First-principles data

A neutral O vacancy (next to 4 Ga) in ScInGa2O6 (space group P3m1) (30-atom cell, from the pure elements) was studied in MACE-MPA-0 (machine-learned potential), where its defect formation enthalpy ΔH_f equals 4.02 eV.